Calculated properties

Co4Ni3 (P63/m) was studied in DFT (PBEsol), where its cell volume per atom equals 10 Å3/atom.